Calculated properties

RPBE on rescaled r2SCAN geometries run on an extra F atom in amorphous Ti42C17N41, in one cell, at the highest saddle of the easiest endless path, with nearby atoms Ti 2.05, Ti 2.13, Ti 2.28, Ti 2.36 Å away, without zero-point energy (remark: not checked against measurements; for H in metallic glasses such barriers are mostly above the measured ones; a learned potential made the glass) finished: E_a for permeation from F2(g) per atom = -1.50 eV
DFT-r2SCAN run on an extra C atom in amorphous Ru80P20, in one cell, at the highest saddle of the easiest endless path, with nearby atoms Ru 1.87, Ru 1.88, Ru 2.03, Ru 2.05 Å away, without zero-point energy (remark: not checked against measurements; for H in metallic glasses such barriers are mostly above the measured ones; a learned potential made the glass) finished: activation energy of permeation per atom, from diamond = 1.98 eV, diffusivity activation energy (E_a) = 1.28 eV